RPBE//rev-vdW-DF2 gives the reaction CH2C(O)CHC(CH2)O* + O* → CH2C(O)CHC(CH)O* + OH* on Ru(0001) (remark: not checked against measurements) a reaction energy (each species adsorbed separately) of 1.26 eV.